At the rev-vdW-DF2//r2SCAN+rVV10 level, the reaction SiH2Cl* → SiH2* + Cl* (further dissociation; following SiH2Cl2 → SiH2Cl* + Cl*; the grafted Si is bonded to three Ta of the surface) on pristine Ta(110) surface (slab model with a 1.23 nm² lateral cell) (remark: not checked against measurements; its electronic state is in doubt) shows a reaction energy (negative = exothermic) of -1.18 eV.
According to optB88-vdW//rev-vdW-DF2, CHC(C)CHCHC* → CHCCHCHC* + C* on Al-terminated Ni₂Al₃(101̄1) (remark: not checked against measurements) has a reaction energy at infinite separation of the adsorbed species of -0.85 eV.
At the optB88-vdW//rev-vdW-DF2 level, N₂H₄(ads) → NH₂NH(ads) + H(ads) on Mo(110) at a N(CH₃)₂ precoverage of 4.5 nm⁻² (slab area 1.12 × 10⁻¹⁴ cm² per cell) (remark: not checked against measurements; the layer rearranges into a higher form than its reference, and a lower one may exist) shows a reaction energy at infinite separation of the adsorbed species of -1.27 eV.
According to RPBE//rev-vdW-DF2, H loss from cyclic CH₂CH₂CH₂CH₂CH₂* to cyclic CH₂CH₂CH₂CH₂CH* and adsorbed H on Si-terminated Mo₅Si₃(110) (remark: not checked against measurements) has a reaction energy at infinite separation of the adsorbed species of -0.10 eV.
At the r2SCAN+rVV10//rev-vdW-DF2 level, the CHCHCCHC* → CHCHCCH* + C* step on the mixed Mo/Si-terminated (110) surface of tetragonal MoSi₂ (remark: not checked against measurements) shows a reaction energy at infinite separation of the adsorbed species of -0.17 eV.
At the rev-vdW-DF2 level, the reaction CF3C(O)CHC(CF2)OH* → CF2C(O)CHC(CF3)O* + H* on Al/Cu-terminated η2-CuAl(001) (axes b < c < a) (remark: not checked against measurements) shows a reaction energy at infinite separation of the adsorbed species of -0.82 eV.
According to r2SCAN+rVV10, the etch step (*Ge)2SiCl2 → the surface without it + SiCl2(g) (SiCl2 leaving; once the site has reacted with 1 Cl2) on Cl-terminated Si₀.₅Ge₀.₅(100)-(2×1) with one Cl per dimer atom (at the Si that starts bonded to Cl at 2.03, Cl at 2.09, Ge at 2.37 and Ge at 2.43 Å, whose 2.37 Å bond breaks, whose 2.43 Å bond breaks, 1.22 nm² cell) (remark: this method missed its lab check on desorption; includes the strain of a crowded layer; one random arrangement of the alloy) has a ΔE_rxn (to separated products) of 1.46 eV.
According to r2SCAN on r2SCAN+rVV10 geometries, the reaction Hf-O + HCl → Hf-Cl + H-O of one molecule with one Hf-O bond in amorphous HfAl2O5 (at one 2.3 Å bond picked for a low transition state, with the attacked Hf bonded to 7 O, and the leaving O to 2 Al and 1 Hf at angles of 99° and 128° to the bond) (remark: the same calculation in r2SCAN+rVV10 missed its lab check on reaction energies; a learned potential made the glass; other bonds change too; the search is unsure in glasses with a metal; the molecule falls apart with no barrier; the attacked bond doesn't fully break; includes a lasting rearrangement of the glass) has an overall reaction energy from the free gas molecule and guest-free glass to the product (negative if downhill) of 0.00 eV.
At the rev-vdW-DF2 level, dissociation of adsorbed H₂ into 2 H adatoms on the Al-terminated NiAl(100) surface (remark: not checked against measurements) shows a reaction energy at infinite separation of the adsorbed species of -1.00 eV.
According to RPBE//r2SCAN+rVV10, the reaction N-H* + N-Mg(C5H5)* → (N)2Mg* + CpH (later ligand exchange; following N-H* + MgCp2 → N-Mg(C5H5)* + CpH; the grafted Mg is bonded to one N and two NH2 of the surface) on (0001) surface of β-Si₃N₄ covered with NH₂ (6.0 nm⁻²) and NH (6.0 nm⁻²) (simulation box cross-sectional area: 1.50 nm2) (remark: not checked against measurements) has a reaction energy to the separated products of 0.84 eV, an energy of reaction to the adsorbed products, without desorption of 0.85 eV and a gaseous product desorption energy of -0.01 eV.
According to optB88-vdW//rev-vdW-DF2, *SiF₂CH₃ decomposition to *CH₃ + *SiF₂ over the Ni/Si-terminated (010) facet of NiSi (lattice constants b < a < c) (remark: not checked against measurements) has a reaction energy at infinite separation of the adsorbed species of -0.31 eV.
According to r2SCAN+rVV10//rev-vdW-DF2, cyclo[C(CH₂CH₃)(O)CHCCHCH]* → cyclo[C(CH₂CH₃)(O)CHCCCH]* + H* on Ir(100) (remark: not checked against measurements) has a reaction energy at infinite separation of the adsorbed species of -0.14 eV.
At the rev-vdW-DF2 level, the reaction AlBrI₂* → AlI₂* + Br* on Al-terminated D023-ZrAl₃(110) (remark: this method puts whole depositions too far uphill) shows a reaction energy at infinite separation of the adsorbed species of -0.13 eV.
At the RPBE//r2SCAN+rVV10 level, the etch step (*Ge)GeF3 + F(g) → *Ge• + GeF4(g) (F• breaking the last Ge-Ge back bond; once the site has reacted with 2 HF) on Ge(111) with one H on each top Ge atom (periodic surface cell, 1.25 nm² in area) (remark: not checked against measurements; its electronic state is in doubt) shows a net reaction energy including product desorption, relative to the separated reactants of -3.74 eV, an E(adsorbed products) − E(separated reactants) of -3.54 eV and an E_des of the gaseous product of -0.20 eV.
According to r2SCAN+rVV10//rev-vdW-DF2, the SiH₂Cl₂* → SiHCl₂* + H* step on Si-terminated t-WSi₂(112) at a N(CH₃)₂ precoverage of 4.0 nm⁻² (slab area 1.24 × 10⁻¹⁴ cm² per cell) (remark: not checked against measurements) has a reaction energy at infinite separation of the adsorbed species of -0.66 eV.
According to r2SCAN+rVV10//rev-vdW-DF2, the decomposition of adsorbed SiH₃ to adsorbed SiH₂ and adsorbed H on silicon-terminated HfSi(210) (indexed with b < c < a) (remark: not checked against measurements) has a reaction energy at infinite separation of the adsorbed species of 0.08 eV.
According to optB88-vdW//rev-vdW-DF2, the reaction Ti(N(CH3)2)4* → Ti(CH3NCH2)(N(CH3)2)3* + H* on Si/Ti-terminated Ti5Si3(0001) (remark: this method puts whole depositions too far uphill; the program warned about an electronic state) has a reaction energy at infinite separation of the adsorbed species of -1.01 eV.
According to r2SCAN+rVV10, the reaction Ga(C2H5)2* → GaC2H5* + H* + C2H4(g) (β-hydride elimination; the group's β H atom goes to a surface Ga atom that is three or more bonds from its site) at two bonded surface atoms (Ga-H and P-Ga(C2H5)2) on (110) surface of GaP, otherwise clean (simulation box cross-sectional area: 1.25 nm2) (remark: not checked against measurements) has a reaction energy to the separated products of 1.42 eV, an energy of reaction to the adsorbed products, without desorption of 0.75 eV and a gaseous product desorption energy of 0.68 eV.
At the rev-vdW-DF2//r2SCAN+rVV10 level, the reaction C2H5* + H* → C2H6(g) (recombinative desorption) at two top atoms that face each other across a trough (In-C2H5 and P-H) on otherwise clean InP(110) (1.47 nm² cell) (remark: not checked against measurements) shows a reaction energy to the separated products of -0.51 eV, a pre-desorption reaction energy (to adsorbed products) of -0.73 eV and a product desorption energy of 0.23 eV.
At the rev-vdW-DF2 level, the elementary step BH₃* + Cl* ⟶ BH₂* + HCl* on Cl-precovered Ru(0001) at 5.9 Cl per nm² (slab area 1.02 × 10⁻¹⁴ cm² per cell) (remark: not checked against measurements) shows a reaction energy at infinite separation of the adsorbed species of 0.72 eV.
According to rev-vdW-DF2 on r2SCAN+rVV10 geometries, the reaction Ga-O + HBr → Ga-Br + H-O of one molecule with one Ga-O bond in InGaZnO₄ (amorphous) (single typical site, bond length 1.84 Å, target Ga coordination: 4 O, leaving O coordination: 2 Ga and 1 Zn, angles to the bond at O: 115°, 122°) (remark: the same calculation in r2SCAN+rVV10 missed its lab check on reaction energies; a learned potential made the glass; other bonds change too; the search is unsure in glasses with a metal; the molecule splits at another bond first; the attacked bond doesn't fully break) has an overall reaction energy from the free gas molecule and guest-free glass to the product (negative if downhill) of 1.85 eV.
According to RPBE//rev-vdW-DF2, the surface step Al(CH₃)₂Cl₂* + Cu* → Al(CH₃)Cl₂* + Cu(CH₃)* on the Al/Cu-terminated (101) surface of θ-CuAl₂ (remark: this method puts whole depositions too far uphill) has a reaction energy at infinite separation of the adsorbed species of 0.10 eV.
At the r2SCAN+rVV10 level, the reaction O-H* + O-AlBr2* → (O)2AlBr* + HBr (later ligand exchange; following O-H* + AlBr3 → O-AlBr2* + HBr; the grafted Al is bonded to one O and one OH of the surface) on amorphous SiO2 with 4.1 OH per nm² (1.45 nm² cell) (remark: not checked against measurements; one patch of a glass that a learned potential made) shows an E_rxn to the isolated products, best site sampled of 1.42 eV.
According to RPBE//rev-vdW-DF2, SiHF₃* dissociation to SiF₃* + H* on the CoSi₂(110) surface exposing both Co and Si (remark: not checked against measurements) has a reaction energy at infinite separation of the adsorbed species of -0.45 eV.